DFT results

MACE-MPA-0 (machine-learned potential) gives a neutral O-site vacancy (V_O) (next to 2 Sn and 1 Zn) in orthorhombic Sn2ZnO3 in Pmn21, no. 31 (24 atoms per supercell, pure elements as reference) (remark: doubtful: it includes the strain energy of another functional's geometry) a formation energy of 3.22 eV.